First-principles data

## Y2ScGa6 (#191), (10-10) surface, 12.7 Å film
PBEsol results
average nearest-neighbor distance ⟨dNN⟩: 2.653 Å
geometric slab thickness excluding atomic radii: 11.02 Å
minimum distance between any two atoms: 2.438 Å

## CaMnFeSi2 (I-4m2), (100) surface, 7.7 Å film
r2SCAN results
average nearest-neighbor distance ⟨dNN⟩: 2.470 Å
geometric slab thickness excluding atomic radii: 6.071 Å
minimum distance between any two atoms: 2.289 Å